DFT results

- VSb₆O₁₂ (#148): r2SCAN bulk modulus B0 33 GPa
- Mg₃MoN₄ (magnesium molybdenum nitride) (#31), temperature: 300, grain: 20, mass of: Mg, mass: 65.4: Boltzmann equation in r²SCAN, with Mg's mass set to 65.4 orientationally averaged lattice thermal conductivity κ_lat with boundary scattering in 20 nm grains and the mass of one element changed (r²SCAN-BTE, T = 300 K) 6.34 W/(m·K)
- TiCo4Al3 (R-3m), (11-20) surface: r2SCAN electron work function 4.73 eV
- InGe₂Te₃ (#71): r²SCAN+rVV10 ΔHf -0.13 eV per atom
- Pt-Ag compound Pt₃Ag₄ (#12): r2SCAN ΔHf -0.04 eV per atom
- CsPN2 (Cmce), temperature: 600, bands: hse06, carriers: holes, doping: 19: strained cells' levels (r²SCAN, without spin-orbit coupling) deformation potential constant for holes 1.5 eV
- (100) InSb₃Se₆ surface (#11): r²SCAN+rVV10 specific surface energy 0.18 J/m2
- SrAu₂GeS₄ (#23): HSE06 theoretical band gap 1.49 eV
- chalcopyrite zinc silicon arsenide: PBEsol, with HSE06's band energies μW for holes 140 cm² V⁻¹ s⁻¹, μp in the basal plane of a uniaxial (tetragonal, trigonal or hexagonal) crystal 550 cm² V⁻¹ s⁻¹
- MgP₂ (magnesium phosphide) (#12): r²SCAN+rVV10, from the optical spectrum ωp,intra 4.20 eV
- O3-NaScO2 (R-3m): full matrix elements in PBEsol, on HSE06's bands electron mobility μe (full matrix elements) 32 cm² V⁻¹ s⁻¹
- Sc-Hf-Nb-Co compound ScHf₂NbCo₈ (#160), (112̄0) surface plane, spin-unpolarized: PBEsol specific surface energy 2.74 J/m2
- Ti2SnO6 (P-31m): DD-r²SCANH with spin-orbit coupling theoretical band gap 3.92 eV
- Zr₂N₂Se (#194): Boltzmann equation in r²SCAN relative coherence contribution to the lattice thermal conductivity at room temperature (BTE, r2SCAN) 0.67 %, lattice thermal conductivity anisotropy κ_max/κ_min at room temperature (r2SCAN) 1.75, κ_lat along the lowest-conductivity axis (T = 300 K, r²SCAN) 12.2 W/(m·K), average frequency-normalised phonon broadening at room temperature at the r2SCAN level 0.9 %, orientation-averaged phonon thermal conductivity at room temperature from r²SCAN Boltzmann transport calculations 18.27 W/(m·K)
- La₃Au₃Sb₄ (lanthanum gold antimonide) (#220), temperature: 900, carriers: holes, doping: 19: AMSET, without screening, in r²SCAN with spin-orbit coupling AMSET-calculated hole mobility μh at 900 K 15 cm² V⁻¹ s⁻¹, AMSET thermopower at 900 K for 10¹⁹ cm⁻³ hole doping 417 uV/K, maximum p-type power factor at 900 K from AMSET 38.4 μW/(cm K²)
- Sc-Hf compound ScHf₅ (#189): anisotropic Eliashberg theory in r²SCAN anisotropic Eliashberg Tc (r2SCAN) 0.0 K